r2SCAN predicts that an O atom (bonded to 2 In, 1 Ga and 1 Zn; 3.77 Å from the defect) at an O vacancy holding one H (charge +1; as H on metal; the missing O was bonded to 1 In, 1 Ga and 2 Zn; nearest metals Zn at 1.7 Å, Zn at 1.8 Å, Ga at 2.1 Å, In at 3.0 Å and Zn at 3.2 Å) in amorphous InGaZnO$_{4}$ cooled from the melt at 3 K/ps (remark: such values missed their lab check; a learned potential made the glass; includes a lasting rearrangement of the glass) has a quadrupole coupling C_Q of ¹⁷O of -1.45 MHz and a field-gradient asymmetry η of 0.79.